DFT results

HSE06-D3(BJ) predicts that the band of the bend of OH bonded to Si (mixed with the Si-O stretch of OH bonded to Si; motion of the slab's own bonds; 2 modes per cell) at the reacting site before the step O-H* + HfI4 → O-HfI3* + HI on (101) surface of α-cristobalite SiO₂ with 4.9 Q³ silanols/nm² (1.6 nm² cell) (remark: not checked against measurements) has an infrared intensity (per cell, field normal to the surface) of 0.7 km/mol.